[r2SCAN+rVV10] rubidium cerium protactinium selenide Rb₂Ce₂PaSe₆ (space group C2/m, No. 12): convex hull distance ΔE_hull = 24 meV per atom, cohesive energy Ec = 4.94 eV/atom, mass per unit volume = 4.97 g/cm³, formation energy per atom including spin-orbit coupling = -1.896 eV/atom
[r2SCAN+SOC] K1 O8 P2 Pa1 (space group P3̄, No. 147): valence-band spin-splitting energy = 0.00 meV, valence-band spin-splitting strength αv = 0.00 eV Å, conduction-band spin splitting Δc = 0.00 meV, spin-splitting strength α in the conduction band = 0.00 eV Å
[DFT-r2SCAN] scandium nickel gallium germanide Sc₂Ni₄GaGe₃ (space group P4̄m2, No. 115): ρ × λ (worst axis) = 14.9 ×10⁻¹⁶ Ω m², spin polarization of the current = 16 %
[r2SCAN+rVV10 shifted to the HSE06 gap] calcium tin telluride Ca₃SnTe₄ (space group Cmmm, No. 65): index of refraction along a at a wavelength of 589 nm = 3.30, refractive index nb at 589 nm = 3.23, index of refraction along c at a wavelength of 589 nm = 3.37
[r2SCAN+SOC] C₂H₆Cd₃I₆N₂O₂ (space group Pnnm, No. 58): bandgap (r2SCAN, SOC included) = 2.65 eV
[r2SCAN+rVV10] calcium iridium bromide CaIrBr₆ (space group C2/m, No. 12): avg. spin mag. moment per Ir (own + induced) = 1 μB
[DFT-r2SCAN] Rb2PdSb2 (space group Cmcm): non-SOC r2SCAN band gap = 0.96 eV
[DFT-r2SCAN] Mn2FeZnN (space group P4/mmm): density of states at the Fermi level = 0.21 per eV per atom
[DFT-r2SCAN] Y3Mg3Ir2Zn (space group P-62m): volume = 21.0 A^3/atom
[DFT-r2SCAN] plutonium hydride PuH₂ (space group Fm3̄m, No. 225): 6d orbital population per Pu atom (occupied states) = 2.0, band center ε_6d − EF of occupied Pu states = -3.48 eV, 5f orbital population per Pu atom (occupied states) = 5.4, band center ε_5f − EF of occupied Pu states = -1.21 eV, 1s orbital population per H atom (occupied states) = 1.0, band center ε_1s − EF of occupied H states = -4.69 eV
[DFT-r2SCAN] Ba1 Ca1 La1 O6 Sb1 (space group P1̄, No. 2): Ca quadrupolar coupling constant CQ (absolute value) = 4.43 MHz, highest NQR transition frequency for Ca = 0.944 MHz
[DFT-r2SCAN] Y3Au7Al4 (space group C2/m): N(EF) with SOC = 0.43 per eV per atom
[r2SCAN+U] potassium lead molybdenum fluoride KPb₂MoF₈ (space group P2/m, No. 10): volume = 16.3 A^3/atom
[r2SCAN+SOC] CaSe2O6 (space group P21/c): valence-band spin-splitting energy = 0.00 meV, valence-band spin-splitting strength αv = 0.00 eV Å, conduction-band spin splitting Δc = 0.00 meV, spin-splitting strength α in the conduction band = 0.00 eV Å
[DFT-r2SCAN] scandium tantalum nitride Sc₄TaN₅ (space group Immm, No. 71): CIE L* = 56, a* = 27, color parameter b* = 20, C*ab = 34
[DFT-r2SCAN] intermetallic SrCa₁₂Ag₆ (space group Im3̄, No. 204): heat of formation = -0.15 eV/atom